DFT results

Calculations on the aqueous cleavage of the Nb-N bond of NbO(OH)2-NHNbO(OH)2 (a cluster model of the oxidised surface of a nitride of Nb) by H2O2 (keeping its O-O bond) (3 further explicit waters, etchant at 1 mol/L, a path on which the metal first binds the new group) with ωB97M-V/C-PCM//B3LYP-D4 (remark: this method missed its lab check; the change with temperature is unreliable; the metal has fewer neighbors than in many solids, so may react far more easily than its film; the metal may hold too few waters; ωB97M-V's barriers on metals are below measured ones; forms with a further bridge, which can be much lower, were left out) yield a common logarithm of the transition-state theory (TST) rate per bond per second in 1 molar etchant at 80 °C of 12.1.